Calculated properties

crystal  symmetry  system  method  remark  result  expt.
famatinite Cu3SbS4  I-42m  Co substituting for Sb, 1 in 4  HSE  doubtful  net spin moment of the cell 0.151 μB  -
MgTl2MnF6  Fm-3m  O at the F position, 1 out of 18  GGA-PBEsol  -  net spin moment of the cell 14 μB; largest spin moment on one atom 4.340 μB  -
Ta2Co5NiAl4  I4/mmm  -  r²SCAN  -  energy of formation -0.41 eV/atom  -
RuPt4NiGe4  Amm2  neutral Pt vacancy defect (site 2 of 2), supercell of 30 atoms  r2SCAN+rVV10  -  density of states within about 0.4 eV of the Fermi level 0.448 states/eV per atom  -
BaMgTe2O7  Ama2  Se at the O position (site 1 of 5), 1 out of 28  MACE-MPA-0 (machine-learned potential)  -  substitution energy 3.24 eV  -
Mg2CuInSe4  Cm  neutral Se vacancy defect (next to 1 In and 3 Mg), supercell of 32 atoms  HSEsol  -  theoretical gap between filled and empty levels 0.806 eV  -
Mn2CoNi9  P4/mmm  vanadium at the Mn position, 1 out of 8  r²SCAN  doubtful  density of states within about 0.4 eV of the Fermi level 0.770 states/eV per atom; spin polarisation near the Fermi level -50.40 %; net spin moment of the cell 56.93 μB; largest spin moment on one atom 3.697 μB  -
Ga3Al2P2Sb3(11-20) surface  R3m  film thickness 6.2 Å  HSE  -  ionization energy 5.40 eV  -
Ca3Mg2Al  Cmmm  neutral Al vacancy defect, 36-atom supercell, elemental reference states  DFT-LDA  doubtful: it includes the strain energy of another functional's geometry  defect formation energy 0.86 eV  -
Zr6IrSn2  P-62m  Sb at the Sn position, 1 out of 6  MVS  -  density of states within about 0.4 eV of the Fermi level 0.825 states/eV per atom  -
MgTiCuIn  P4mm  -  PET-OMat-S (machine-learned potential)  without LO-TO splitting  top optical phonon 237 cm-1  -
NaSrGaF6  P312  O at the F position, O doping level: 16.7%  GGA-PBEsol  doubtful  theoretical widest gap near the Fermi level 4.038 eV  -
ScBr3  R-3  -  HSE12  -  theoretical smallest direct gap 4.822 eV  optical gap 3.5 eV (p to d band edge, approximate, optical absorption)
Co2Ga2Sn  P-3m1  (0001) surface, 4.9 Å film  DFT-LDA  -  theoretical band gap 0.00 eV  -
Pd7Au  Fm-3m  Co at the Pd position (next to 2 Au and 10 Pd), Co doping level: 3.57%  HSE  -  density of states within about 0.4 eV of the Fermi level 0.565 states/eV per atom; spin polarisation near the Fermi level -67.71 %; net spin moment of the cell 13.27 μB; largest spin moment on one atom 2.588 μB  -
BiF3(100) surface  Pnma  film thickness 16.3 Å  vdW-DF3-opt1  -  theoretical band gap 4.31 eV  -